We ran HSE06 on Os on Al's site in wurtzite AlN in P63mc (net spin 0 μB at charge +1 and 1 μB at charge 0) (remark: such barriers missed their lab check, and real ones can be far lower) and found that its Eb (Marcus), electron capture, q = +1 is 0.84 eV, its height of the crossing point above the initial-state minimum in the configuration coordinate diagram, hole capture at q = 0 is 2.04 eV and its Marcus-theory energy barrier to hole capture, initial charge 0 is 1.87 eV.